The reaction RuO4 → RuO3* + O* at a full inhibitor layer of methanethiol (bound by MeSH → CH3S* + ½ H2; 6.3 per nm²), less one molecule per cell, on clean (0001) surface of ruthenium (1.57 nm² periodic slab, gas held at 10 Pa) was studied in transition-state theory on optB88-vdW//r2SCAN+rVV10 (remark: not checked against measurements; from a constrained structure, not a true saddle; its electronic state is in doubt; the inhibitors move aside, over an unknown barrier; with estimated vibrations), where its log10 of the reverse rate constant in s⁻¹ at 250 °C equals 2.6.
interstitial O at the coincidence interface of Si-terminated CoSi2(111) with bcc Ta(110) (one solute atom per 1.22 nm², matched at 5:8 surface cells, rotated by 24.7°, Ta strained by 0.5% and -1.5%) was studied in DFT (r2SCAN) (remark: not checked against measurements; an idealized interface, with no sites tried inside the Ta; the conductor would break within itself first), where its free-surface segregation energy from an interstitial site in bulk CoSi$_{2}$ (negative if bound), solute on the CoSi$_{2}$ fracture surface equals -1.57 eV.
Within optB86b-vdW, antiparallel BL HfSe$_{2}$ in the AbC AcB → AbC BaC sliding transition (strain: -4% biaxial, stacking order: bottom → top, anions: uppercase) (remark: the same calculation in r2SCAN+rVV10 missed its lab check; rough, as the gap is nearly or fully closed; sensitive to the choice of valence shells) is found to have a shear domain wall width (Frenkel-Kontorova model) of 4.45 nm.
Within hybrid DFT (HSE06), an arsenic vacancy in GaAs (charge +2, spin 1/2, about C3v symmetry, nucleus: As with 4 Ga at 2.45 to 2.46 Å, 6.02 Å from the atom with the most spin, mean of 3 alike) (remark: this charge is never the stable one; the isotropic part lacks core polarization; in a test radical the isotropic part was over 25% off the all-electron value) is found to have an arsenic-75 hyperfine tensor eigenvalue with the smallest absolute value of 6.37 MHz, a ⁷⁵As principal hyperfine coupling constant of intermediate magnitude of 6.54 MHz and a ⁷⁵As hyperfine principal component A$_{zz}$ (largest in magnitude) of 14.7 MHz.
Within RPBE at r2SCAN's lattice, a complex of a boron substitutional on silicon and a sulfur substitutional on oxygen in low quartz (SiO$_{2}$) (charge -1, C1 symmetry, local vibrational mode: the highest of 2, in a phonon gap) (remark: its lab check passed, but had no case like this) is found to have a harmonic frequency ω of 905 cm-1.
Within r2SCAN+rVV10 on rev-vdW-DF2 geometries, an ordered monolayer of the phosphonic acid C4H11O3P (R-PO(OH)2 → RPO3H* + H*, R = butyl, H* on a surface anion) on clean (-111) surface of monoclinic HfO$_{2}$ (coverage 4.58 molecules nm⁻², 2 per surface cell) (remark: this kind of calculation missed its lab check; such changes were mostly too negative; a proton has passed between the heads, so the equation gives their average form) is found to have a work function change upon coating (vacuum level shift, no band bending) of -1.39 eV.
Within ωB97M-V//PBE0-D3(BJ), the gas-phase reaction SiMe3Cl + NH3 → SiMe3(NH2) + HCl is found to have a reaction enthalpy ΔH$_{r}$ at T = 298 K of 57.0 kJ mol⁻¹, a reaction free energy at 298 K and 1 bar of 55 kJ mol⁻¹, a reaction free energy at 500 K and 1 bar of 53 kJ mol⁻¹ and a reaction free energy at 700 K and 1 bar of 50 kJ mol⁻¹.
Within HSE06 on r2SCAN+rVV10 geometries, the 180° domain wall on (010) in polar orthorhombic (Pca21) Hf0.5Zr0.5O2 (with the tetragonal pattern reversed and the polar layers in register, which is locally Pbca, cations ordered in planes that alternate along a) (remark: not checked against measurements) is found to have a domain wall formation energy per unit area of -9.3 mJ/m² and a wall-migration barrier for the entire wall advancing one step, each O staying in its own cation tetrahedron of 508.6 mJ/m².